Formula  System  Theory  Remark  Result
organosilicate glass (SiCOH) with two methyl groups to three Si (modelled as Si27C18O45H54)  reaction Si-CH3 + H2O → Si-OH + CH4 of one molecule with one Si-CH3 bond, lowest found in a search over such bonds  PBE0-D3(BJ) on r2SCAN+rVV10 geometries  the same calculation in r2SCAN+rVV10 missed its lab check on reaction energies; the glass is a bond-switching model  reaction energy ΔE (from the isolated molecule and bare glass, byproduct released as gas, negative if favorable) -1.23 eV
the reaction Al(CH3)2Cl* → Al(CH3)2* + Cl* on Al-terminated θ-CuAl2(001) precovered with 21.9 Cu per nm²  1.46 nm² cell  optB88-vdW//rev-vdW-DF2  this method puts whole depositions too far uphill; the surface itself rearranges; the layer rearranges into a lower form than its reference; an adsorbed state may be short-lived; it may split as it lands; the layer has a lower arrangement that the search missed; the layer is metastable  surface reaction energy ΔE, each adsorbate in its own cell -0.08 eV
conversion of adsorbed C2H2 and adsorbed oxygen into adsorbed CHC and adsorbed OH on Ir(111)  -  r2SCAN+rVV10//rev-vdW-DF2  not checked against measurements  surface reaction energy ΔE, each adsorbate in its own cell 0.75 eV
clean TiN(100)  reaction SiMe(NMe2)3 → C7H20N3Si* + H* (by C-H scission, with the H going to the surface's N; SiMe(NMe2)3 = tris(dimethylamino)(methyl)silane), slab cell with a surface area of 1.16 nm²  r2SCAN+rVV10  not checked against measurements  adsorbed-product state energy with respect to the isolated reactants -0.41 eV